First-principles data

| Crystal | Symmetry | System | Method | Result | experiment |
|---|---|---|---|---|---|
| YSc2InN4 | I-4m2 | (100) surface, 9.3 Å film | DFT-PBEsol | CBM depth below vacuum 2.8 eV | - |
| ordered Mg0.5Cd0.5SeO4 | C2/m | - | DFT-PBE | calculated VBM–CBM gap 2.3 eV | - |
| β-gallium nitride | - | - | DFT-PBE | lattice parameter a 4.548 Å; volumetric mass density 5.912 g/cm³; average nearest-neighbor distance 1.969 Å; smallest interatomic separation 1.969 Å | a = 4.52 Å (β), density 6.095 g/cm³ (zincblende) |
| C54 titanium disilicide | Fddd | under +2.4% of biaxial strain in the (001) plane | DFT-r2SCAN | density of states within about 0.4 eV of the Fermi energy 0.333 states/eV per atom | - |